Calculations on Ta2MoPd in P4/mmm with GGA-PBEsol yield a formation enthalpy of -0.21 eV atom⁻¹. With optB86b-vdW, we obtain for In5As4Sb in R3m a formation enthalpy of -0.14 eV atom⁻¹. Calculations on CaZn3S2Se2 in Amm2 with r²SCAN+rVV10 yield a formation enthalpy of -1.16 eV atom⁻¹. With r²SCAN, we obtain for Si5Sn in I-4m2 a formation enthalpy of 0.10 eV atom⁻¹. With r²SCAN, we obtain for Zr2MoCu in P4/mmm a formation enthalpy of -0.10 eV atom⁻¹. With PET-OMat-S (machine-learned potential), we obtain for La2SnTe in R-3m a formation enthalpy of -1.20 eV atom⁻¹. Calculations on ScGe2BiSe5 in P3m1 with r²SCAN (remark: doubtful: it includes the strain energy of another functional's geometry) yield a formation enthalpy of -0.68 eV atom⁻¹. Calculations on SrCaMgPSb in Cmc21 with GGA-PBEsol yield a formation enthalpy of -1.01 eV atom⁻¹. With GAM, we obtain for ZrNi3B in Pm-3m a formation enthalpy of -0.25 eV atom⁻¹. Calculations on Lu3CuO6 in P-1 with vdW-DF-C09 (remark: doubtful: it includes the strain energy of another functional's geometry) yield a formation enthalpy of -3.04 eV atom⁻¹. Calculations on Hf2ZrTiN4 in Pmmm with TPSS (remark: doubtful: it includes the strain energy of another functional's geometry) yield a formation enthalpy of -1.83 eV atom⁻¹. With LDA, we obtain for Hf2ZrWN4 in Pmm2 (remark: doubtful: it includes the strain energy of another functional's geometry) a formation enthalpy of -1.69 eV atom⁻¹. Calculations on Ba2NCl in R-3m with HSE (remark: doubtful: it includes the strain energy of another functional's geometry) yield a formation enthalpy of -1.42 eV atom⁻¹. With HSE, we obtain for CsAlC2S6 in R-3 a formation enthalpy of -0.28 eV atom⁻¹. Calculations on YNbO4 in I41/amd with HSE yield a formation enthalpy of -3.28 eV atom⁻¹. Calculations on Ca2Os2SiGeC in Cm with r²SCAN yield a formation enthalpy of -0.55 eV atom⁻¹.